First-principles data

r2SCAN, for the best-conducting or the mean polarisation run on NbSe3 in P21/m, wavelength: 633, thickness: 10 (remark: above a zero of ε1 at 2.30 eV that is too damped to count) finished: lowest plasmon energy (best-conducting or mean polarization) = 20.79 eV
PBEsol, for the best-conducting or the mean polarisation run on NaPtSb in F-43m, No. 216, wavelength: 633, thickness: 10 (remark: above a zero of ε1 at 2.60 eV that is too damped to count) finished: lowest plasmon energy (best-conducting or mean polarization) = 11.76 eV
r2SCAN, for the best-conducting or the mean polarisation run on NaCaAl4 in F-43m, No. 216 finished: lowest plasmon energy (best-conducting or mean polarization) = 13.03 eV
r2SCAN, for the best-conducting or the mean polarisation run on Sr2Ca2Hg in I4/mmm finished: lowest plasmon energy (best-conducting or mean polarization) = 3.99 eV
PBEsol, for the best-conducting or the mean polarisation run on CaPd3Si2 in P6/mmm, No. 191, wavelength: 633, thickness: 10 finished: lowest plasmon energy (best-conducting or mean polarization) = 17.10 eV
r2SCAN+rVV10, for the best-conducting or the mean polarisation run on Hg2AuSbF6 in P-31m, No. 162 finished: lowest plasmon energy (best-conducting or mean polarization) = 3.37 eV
r2SCAN, for the best-conducting or the mean polarisation run on Li3Ge in R-3m, No. 166 (remark: above a zero of ε1 at 1.58 eV that is too damped to count) finished: lowest plasmon energy (best-conducting or mean polarization) = 13.55 eV
r2SCAN, for the best-conducting or the mean polarisation run on YAlC in Cmcm, No. 63 (remark: above a zero of ε1 at 1.61 eV that is too damped to count) finished: lowest plasmon energy (best-conducting or mean polarization) = 15.53 eV